DFT results

Formula  Symmetry  System  Theory  Remark  Substitution energy [eV]
rhombohedral NaYSSe  R3m  iodine substituting for selenium (I_Se), 1 out of 7  SG4  doubtful: it includes the strain energy of another functional's geometry  1.2
monoclinic SrAu8Ag3  Cm  zinc substituting for silver (Zn_Ag) (next to 3 Ag, 12 Au and 1 Sr), 1 out of 9  MACE-MPA-0 (machine-learned potential)  -  0.0
AuGa5Te8  C2  Sb substituting for Te (site 2 of 4), 1 in 16  r2SCAN+SOC  doubtful: it includes the strain energy of another functional's geometry  1.0
rhombohedral CaC6  R-3m  lanthanum substituting for calcium (La_Ca), 1 out of 8  optB86b-vdW  doubtful: it includes the strain energy of another functional's geometry  -0.4
MgAl2O4  Cmcm  Rh substituting for Al, 1 in 12  r²SCAN  -  6.4
ZrTe5  Cmcm  Co substituting for Zr, 1 in 6  MACE-MPA-0 (machine-learned potential)  doubtful: it includes the strain energy of another functional's geometry  4.2
monoclinic InAl2B2As5  Cm  cadmium substituting for aluminum (Cd_Al) (site 2 of 2), 1 out of 6  SOGGA  -  1.2
rhombohedral CrGa4  R-3m  titanium substituting for chromium (Ti_Cr), 1 out of 5  HSE  -  0.1
ZrTiCu  P4/nmm  Ag substituting for Ti, 1 in 8  HSE  -  1.6
Sc4Rh2CoZn  R-3m  Cu substituting for Rh, 1 in 8  r²SCAN  -  1.4
rhombohedral SrMg2Rh  R3m  zinc substituting for magnesium (Zn_Mg) (site 1 of 2), 1 out of 16  MACE-MPA-0 (machine-learned potential)  -  -0.3
SnGe4S2Te3  Cm  Se substituting for S (3-fold site), 1 in 6  HSE  doubtful: the cells may differ in a second way, such as a distortion that only some of them made, so their differences needn't come from the stated change  -0.3
monoclinic Zr2S3Se  C2/m  tellurium substituting for selenium (Te_Se), 1 out of 6  rVV10  -  0.8
MgSeO4  Pnma  H substituting for O (site 3 of 3), 1 in 32  SevenNet-l3i5 (machine-learned potential)  -  1.7
tetragonal RhNi3Al4  P4/mmm  platinum substituting for rhodium (Pt_Rh), 1 out of 4  MACE-MPA-0 (machine-learned potential)  -  0.2
trigonal Cd5Hg3S8  P3m1  tellurium substituting for sulfur (Te_S) (site 3 of 8), 1 out of 24  HSE  doubtful: it includes the strain energy of another functional's geometry  0.3
tetragonal SrCu2O2  I4_1/amd  selenium substituting for oxygen (Se_O), 1 out of 20  HSE  -  2.1
orthorhombic Mo12PtGe3  Pmmm  gallium substituting for germanium (Ga_Ge) (site 2 of 2), 1 out of 6  HSE  -  0.0
orthorhombic Sc4SeS3  Cmmm  bromine substituting for sulfur (Br_S) (site 1 of 2), 1 out of 12  DFT-LDA  doubtful: it includes the strain energy of another functional's geometry  2.7
monoclinic W2P3  C2/m  arsenic substituting for phosphorus (As_P) (site 1 of 3), 1 out of 18  HSE  -  0.6
1T-ZrTe2  P-3m1  Cu substituting for Zr, 1 in 9  HSE  doubtful: it includes the strain energy of another functional's geometry  4.5
η-carbide Nb3Cr3C  -  tungsten substituting for chromium (W_Cr) (6-fold site), 1 out of 12  HSE  -  -1.0
triclinic RaI4  P-1  tellurium substituting for iodine (Te_I) (site 2 of 4), 1 out of 24  r2SCAN+D3(BJ)-ATM  doubtful: it includes the strain energy of another functional's geometry  1.8
chalcopyrite CdSiP2  -  bromine substituting for phosphorus (Br_P), 1 out of 16  GGA-PBEsol  -  1.3
tetragonal SrNiGe3  I4mm  cobalt substituting for nickel (Co_Ni), 1 out of 5  HSE  -  0.9
orthorhombic Ti10Ge3Si3  Amm2  antimony substituting for silicon (Sb_Si) (site 2 of 2), 1 out of 6  r2SCAN+SOC  doubtful: it includes the strain energy of another functional's geometry  0.8
rhombohedral Sb4Te3  R-3m  calcium substituting for antimony (Ca_Sb) (6-fold site), 1 out of 16  TM  -  -2.9
triclinic CrV2S4  P-1  zirconium substituting for vanadium (Zr_V), 1 out of 8  r²SCAN  doubtful: it includes the strain energy of another functional's geometry  -0.9
NbSe2  P63/mmc  Al substituting for Nb (site 1 of 2), 1 in 12  HSE06+D3(BJ)  -  1.4
monoclinic MgCd3Zn2O6  Pm  copper substituting for zinc (Cu_Zn) (site 1 of 2), 1 out of 4  GGA-PBEsol  -  2.6
trigonal TaWSe2Te2  P3m1  sulfur substituting for selenium (S_Se) (site 2 of 4), 1 out of 12  r2SCAN+rVV10+SOC  doubtful: it includes the strain energy of another functional's geometry  -0.5
Mg5Zn2In  Fmmm  Au substituting for In, 1 in 4  MACE-MPA-0 (machine-learned potential)  doubtful  -1.3